At the r2SCAN+rVV10 level, Zr(NEtMe)4 adsorbed on bare C54-TiSi2(001) (molecularly adsorbed at 0.64 per nm²) (remark: not checked against measurements; the thin slab distorts; the surface is metastable, as it has a lower form; a bond of the surface opens) shows an adsorption energy (negative if bound) of -3.45 eV. According to optB88-vdW//r2SCAN+rVV10, Si3H8 adsorbed on methylated amorphous SiO2 (a model of SiOCH), with 2.8 Si-CH3 and 1.4 OH per nm² (1.45 nm² cell) (remark: not checked against measurements; one patch of a glass that a learned potential made; the slab may have a lower form) has a molecular adsorption energy (negative if bound) of -0.71 eV. At the r2SCAN+rVV10 level, the reaction Si-CH3 + H2 → Si-H + CH4 of one molecule with one Si-CH3 bond in amorphous SiC:H with a hydrogen content of 42 at.% (simulation cell Si40C44H60) (at one 1.86 Å bond picked as typical, with the attacked Si bonded to 4 C, and the leaving C to 3 H and 1 Si at angles of 107°, 113° and 114° to the bond, at the transition state) (remark: the glass is a bond-switching model; other bonds change too) shows a Bader charge of the attacked Si of 2.74 e, a Bader charge of the leaving C of -0.53 e, a Bader charge of the molecule's attacking H of -0.46 e and a Bader charge of the transferred H of 0.12 e. According to B2GP-PLYP-D3(BJ)//ωB97X-D3(BJ), the gas-phase dissociative electron attachment e⁻ + MoCp(allyl) → MoCp + allyl⁻ (remark: not checked against measurements; a ground state's spin is unsure) has a thermochemical threshold energy at 0 K of 3.45 eV. According to HSE06, H interstitial near the amorphous ZrO2/amorphous SiO2 interface (z = 1.3 Å into a-SiO2 (z = 0 at interface 1), nearest bonded atoms 1 O at q = +1 and 1 Si at q = -1, εF = ε_VBM of a-ZrO2, μ set by molecular H2) (remark: one site in one model; not checked against measurements) has a formation energy (charge +1) of -3.36 eV. At the r2SCAN+rVV10 level, HNEt2 adsorbed on bare RuAl(110) (coverage 1.00 per nm², intact) shows a deformation energy of the surface of 0.12 eV, a deformation energy of the adsorbate of 0.28 eV, an interaction energy of the deformed adsorbate and surface of -1.90 eV and a nonlocal dispersion term of the adsorption energy of -0.50 eV. At the binary-encounter-Bethe (BEB) theory on Hartree-Fock orbitals with an ωB97M-V threshold level, gaseous RuCpH(CO) (name: carbonyl(cyclopentadienyl)hydridoruthenium) (remark: not checked against measurements; Hartree-Fock's electronic state may differ from DFT's) shows a peak total electron-impact ionization cross section of 18.8 Å² and an electron energy at the peak of the ionization cross section of 78 eV. According to HSE06 on r2SCAN geometries, slip by 1/2[1-10] on (111) in InP (F-43m) (shuffle-type slip plane) (remark: not checked against measurements) has a unstable stacking fault energy (also relaxed sideways) of 958 mJ/m². According to transition-state theory on r2SCAN+rVV10 with PBEsol's prefactor, a single Cu adatom on Al-substituted Ru(0001) (Al in 1/4 of the top layer) (remark: not checked against measurements; the slab's magnetism may be an artefact; the added element's arrangement is assumed) has a rate per path of hopping in the easiest direction (25 °C) of 9e+06 s⁻¹, a rate per path of hopping in the easiest direction (100 °C) of 1e+08 s⁻¹, a rate per path of hopping in the easiest direction (250 °C) of 1.7e+09 s⁻¹ and a rate per path of hopping in the easiest direction (400 °C) of 8.1e+09 s⁻¹. According to PBEsol, monoclinic P21/c ZrO2 with 12.5% cation-site Al doping and 3.12% of O sites vacant for charge compensation (fully relaxed Zr28Al4O62 supercell, one special quasi-random structure) (remark: not checked against measurements; the polar phase is strongly distorted) has an energy relative to the polar Pca21 phase of -30.3 meV per formula unit. According to HSE06, a W_Hf center in baddeleyite-type HfO2 (most favourable atomic arrangement for each defect charge) (remark: the supercell may bias an open shell's anisotropy; not checked against measurements) has a change in formation energy at a hydrostatic volume change of -1.5% (charge 0) of -51 meV, a change in formation energy at a hydrostatic volume change of +1.5% (charge 0) of 57 meV, a change in formation energy at -2% biaxial strain in the (001) plane (charge 0) of -96 meV, a change in formation energy at +2% biaxial strain in the (001) plane (charge 0) of 67 meV, a change in formation energy at -1% strain under uniaxial stress along [100] (charge 0) of -7 meV and a change in formation energy at +1% strain under uniaxial stress along [100] (charge 0) of 8 meV. At the rev-vdW-DF2 level, the reaction Al(C2H5)3* → Al(C2H5)2* + C2H5* on Al-terminated θ-CuAl2(001) (remark: this method missed its lab check; the saddle has no imaginary mode on a rigid slab) shows an activation barrier from the adsorbed reactant of 0.15 eV and an energy of the transition state relative to the gas-phase reactant of -1.08 eV. According to LAK on r2SCAN geometries, an O atom (bonded to 3 In and 1 Zn; 2.60 Å from the defect) at interstitial H (charge -1; as H on metal; nearest metals In at 1.9 Å, In at 1.9 Å, In at 2.8 Å, Zn at 3.0 Å and Zn at 3.2 Å) in amorphous In-Ga-Zn-O (In:Ga:Zn = 5:1:6) (remark: such values missed their lab check; a learned potential made the glass; usually not the lowest form at this charge) has a quadrupole coupling C_Q of ¹⁷O of -1.42 MHz. According to r2SCAN+rVV10, SiH3(NMe2) adsorbed on bare hexagonal La2O3(0001) (molecularly adsorbed at 0.83 per nm²) has a net Bader charge on the adsorbate of 0.08 e and a vacuum level shift on adsorption of 0.42 eV. At the r2SCAN+rVV10 level, the etch step *WO2 + *F → WO2F(g) (the W is an adatom, and takes F from the terrace) on W(110) with 3.5 F/nm² on the terrace (cell area 1.13 nm²) shows a Bader charge of the reacting F atom at the transition state of -0.72 e. At the PBEsol level, a 5-atom Al cluster on Pt(111) (lowest form found, unreacted with the surface) (remark: the same calculation in r2SCAN+rVV10 missed its lab check; a larger cell may hold a lower, longer shape; rests on an intact structure that is metastable against reacting with the surface) shows an energy to detach one atom as an isolated adatom of -0.20 eV. According to HSE06, a nearest-neighbor Ga_Zn–Zn_Ga pair in InGaZnO4 (P2/m) (chemically ordered cations, lowest-energy relaxed structure in each charge state) (remark: not checked against measurements) has a change in formation energy at a hydrostatic volume change of -1.5% (charge 0) of 7 meV, a change in formation energy at a hydrostatic volume change of +1.5% (charge 0) of -6 meV, a change in formation energy at -2% biaxial strain in the (001) plane (charge 0) of 0 meV, a change in formation energy at +2% biaxial strain in the (001) plane (charge 0) of 12 meV, a change in formation energy at -1% strain under uniaxial stress along [100] (charge 0) of -16 meV and a change in formation energy at +1% strain under uniaxial stress along [100] (charge 0) of 16 meV. At the r2SCAN level, an In atom (bonded to 6 O; to 5 O without the defect; 2.58 Å from the defect) at interstitial H (charge +1; as a hydroxyl; nearest metals Zn at 2.4 Å, In at 2.6 Å, In at 2.6 Å, Ga at 2.9 Å and Ga at 3.0 Å) in amorphous In-Ga-Zn-O (In:Ga:Zn = 1:2:1) (remark: not checked against measurements; a learned potential made the glass; without the cell's charged background, about 0.2 eV higher per unit of positive charge; with the core hole its sign may differ) shows an initial-state In 1s binding-energy shift (relative to its element's mean in the defect-free film) of -0.02 eV and an initial-state In 1s binding-energy shift (relative to the same atom without the defect) of -0.32 eV. According to LAK on r2SCAN geometries, a Ga atom (bonded to 4 O at 1.84 to 1.88 Å) in amorphous In-Ga-Zn oxide (In:Ga:Zn = 1:3:2) (defect-free, quenched sample 7) (remark: such values missed their lab check; a learned potential made the glass) has a quadrupole coupling C_Q of ⁷¹Ga of -16.8 MHz. According to r2SCAN+rVV10, EtI adsorbed on bare Co(0001) (molecularly adsorbed at 1.19 per nm²) (remark: at best metastable, as a reacted form is lower in r2SCAN+rVV10) has a deformation energy of the surface of 0.07 eV, a deformation energy of the adsorbate of 0.04 eV, an interaction energy of the deformed adsorbate and surface of -1.31 eV and a nonlocal dispersion term of the adsorption energy of -0.44 eV. At the r2SCAN+rVV10 level, butanal adsorbed on beta-Si3N4 (0001) with 6.0 OH and 6.0 NH groups per nm² (supercell area of 1.50 nm²) (remark: not checked against measurements; the slab has a lower form) shows a molecular adsorption energy (negative if bound) of -0.78 eV. At the HSE06 on r2SCAN+rVV10 geometries level, antipolar Pbca Hf0.5Zr0.5O2 co-doped with 3.12% Gd and 3.12% Ga on the cation sublattice and charge-compensated by 1.56% vacancies on the O sublattice (fully relaxed Hf15Zr15GdGaO63 supercell, one special quasi-random structure) (remark: not checked against measurements; 4f levels left out) shows a highest filled level relative to the polar Pca21 phase's (aligned at the anions) of -0.16 eV and a lowest empty level relative to the polar Pca21 phase's (aligned at the anions) of 0.07 eV. At the r2SCAN+rVV10 level, 3-hexyne adsorbed on wurtzite CoO(0001) with 5.7 bridging OH per nm² (a model of cobalt's native oxide) (1.40 nm² cell) shows a change in the cell's dipole moment on adsorption (positive if its positive end points outward) of 0.14 e Å, a zero-point correction to the adsorption energy of 0.01 eV and a harmonic entropy of adsorption (250 °C, 1 bar) of -164 J/(mol K). According to B2GP-PLYP-D3(BJ)//ωB97X-D3(BJ), the gas-phase dissociative electron attachment e⁻ + BBr3(PMe3) → BBr3⁻ + PMe3 (remark: not checked against measurements) has a thermochemical threshold energy at 0 K of 0.77 eV.